According to r²SCAN, AsSc$_{2}$ (No. 129) has a shear modulus G of 62.3 GPa, a Young's modulus (Y) of 152 GPa, a lateral contraction ratio ν of 0.22, a density of 4.59 g/cm³, a bulk modulus B of 88.8 GPa and a universal anisotropic index of 0.12.